DFT results

Formula, Symmetry, Theory, Electron effective mass [electron masses]
Sr2CoSbO6, P2_1/c, r2SCAN+U, 12.00